compound  space group  method  result
Ti2In2MnS6  C2/m  r2SCAN  log moment slope with log volume 0.06; hydrostatic bulk modulus 36.7 GPa
C16H14S2  P-1  r2SCAN+rVV10  formation energy 0.34 eV per atom
strontium selenite (SrSeO3)  Pnma  r2SCAN  electron density of states mass 7.0 m_e; effective density of conduction states at 300 K 4.7e+20 per cm³; distance to the next conduction band 0.00 eV; hole mass 2.8 m_e; hole density of states mass 8.1 m_e; effective density of valence states at 300 K 5.7e+20 per cm³
La4GeAs2Te  P2/m  r2SCAN+rVV10  states at the Fermi level per eV per atom of its element (Te 5s) 0.00; states at the Fermi level per eV per atom of its element (Te 5p) 0.015